First-principles data

RPBE//r2SCAN+rVV10 gives initially bare Rh(100), after adsorbing 0.9 S per nm² (1.15 nm² cell) (remark: r2SCAN+rVV10 missed its lab check on level shifts) an E_vac − E_F of 4.96 eV and a work function change upon surface modification of 0.04 eV. RPBE on rescaled r2SCAN geometries predicts that a freestanding nanowire (growth direction [001], diameter 0.41 nm) of Hf1 Si2 (Cmcm) (3 atoms per repeat, as HfSi2) (remark: this method missed its lab check on elements' work functions) has an electron work function of 4.06 eV. r2SCAN+rVV10 gives H adsorbed on clean Ru(10-10), coverage 1.1 nm⁻² (0.92 nm² cell) (remark: r2SCAN+rVV10's magnetism here may be an artefact; this method missed its lab check on level shifts) an E_vac − E_F of 4.95 eV and a work function change upon surface modification of 0.09 eV. RPBE on rescaled r2SCAN geometries predicts that a free-standing 3.09 nm thick (101) film of Os2Al3 (I4/mmm) (51 atomic layers, both faces Al-terminated and cut 0.59 Å above the next Al layer) (remark: this method missed its lab check on elements' work functions) has an electron work function of 3.86 eV. r2SCAN+rVV10 gives one Cs atom on free-standing graphene with a divacancy rebuilt as three pentagons and three heptagons (where it lands, in a periodic sheet of 70 atoms) a Φ (atom side) of 3.27 eV. RPBE//r2SCAN+rVV10 predicts that initially bare W(100), after adsorbing 15.0 F per nm² (0.80 nm² cell) (remark: r2SCAN+rVV10 missed its lab check on level shifts; r2SCAN+rVV10's magnetism here may be an artefact) has an E_vac − E_F of 6.08 eV and a work function change upon surface modification of 1.90 eV. RPBE on rescaled r2SCAN geometries predicts that a free-standing (101) nanofilm (thickness 1.16 nm) of Al3 Hf1 (I4/mmm) (D022 structure, 13 atomic layers, both faces Al-terminated and cut 0.90 Å above the next Al layer) (remark: this method missed its lab check on elements' work functions; partly reconstructed from the ideal cut) has an electron work function of 4.08 eV. PBEsol on rescaled r2SCAN geometries gives a freestanding nanowire (growth direction [0001], diameter 0.46 nm) of N1 Ta2 (P-3m1) (6 atoms per repeat, as Ta4N2) (remark: this method missed its lab check on elements' work functions) an electron work function of 3.26 eV. rev-vdW-DF2//r2SCAN+rVV10 predicts that ZrN(100) slab, initially bare, with S surface coverage of 7.2 atoms per square nanometre (0.84 nm² cell) (remark: a rebuilt layer, which a real surface needn't reach; the slab may be too thin) has an E_vac − E_F of 5.45 eV and a work function change upon surface modification of 2.73 eV. r2SCAN meta-GGA gives a free-standing (100) nanofilm (thickness 2.93 nm) of Si1 Ti1 (Pnma) (36 atomic layers, both faces Ti-terminated and cut 0.86 Å above the next Si layer) (remark: this method missed its lab check on elements' work functions) an electron work function of 2.87 eV. r2SCAN+rVV10 predicts that bare Ta(110) (0.92 nm² cell) has an E_vac − E_F of 4.94 eV. r2SCAN meta-GGA gives a freestanding nanowire (growth direction [001], diameter 0.43 nm) of Pd1 Si1 (Pnma) (6 atoms per repeat, as Pd3Si3) (remark: this method missed its lab check on elements' work functions; partly reconstructed from the ideal cut; counted from a Fermi level inside its gap) an electron work function of 4.36 eV.